DFT results

Within OFR2, Sb substituting for S (site 2 of 3) in Zn6S3Se2Te (space group Cm) (1 in 9) (remark: doubtful: it includes the strain energy of another functional's geometry) is found to have a substitution energy E_sub of 2.7 eV.
Within HSE06, a (10-10)-oriented surface of ZrTaAlC (space group #186) (8.2 Å thick film) (remark: doubtful: it includes the strain energy of another functional's geometry) is found to have a surface formation energy of 2.8 J m-2.
Vanadium at the molybdenum position in MoPO4 (space group #63) (substitution level 1/8) was studied in N12 (remark: not the ground state; doubtful: the moment doesn't fit the electron count, so bands are partly filled on this k-mesh), where its total spin moment per cell equals 18.37 Bohr magnetons and its largest on-site spin moment equals 2.473 Bohr magnetons.
V3WMn4 (space group #47) was studied in PET-OMat-S (machine-learned potential), where its volume equals 12 Å^3/atom.
Within HSE06, LaSb2O4Br (space group #123) is found to have a volume of 17 Å^3/atom.
Ru4RhAl5 (space group #123) was studied in LDA (remark: doubtful: it includes the strain energy of another functional's geometry), where its ΔHf equals -0.7 eV/atom.
Sc8Fe2InGa5 (space group #139) was studied in r2SCAN+rVV10, where its volume equals 18 Å^3/atom.
Within rev-vdW-DF2, Ca2ScPd3As4 (space group #115) is found to have a mean density of states in a window of roughly ±0.4 eV centred on EF of 0.383 states/eV per atom.
Within PET-OMat-S (machine-learned potential), Mn3Ni (space group #194) is found to have a volume of 11 Å^3/atom.
Within r2SCAN+SOC, a neutral zinc antisite on the silicon site (Zn_{Si}) in LaZn3Si (space group #107) (25-atom supercell) is found to have a mean density of states in a window of roughly ±0.4 eV centred on EF of 0.339 states/eV per atom.
ScHfSn (space group P4/nmm) was studied in PET-OMat-S (machine-learned potential), where its bulk modulus B equals 77 GPa.
Within evGW0@r2SCAN, MgAs2P2 (space group #14) is found to have a theoretical band gap of 0.9 eV.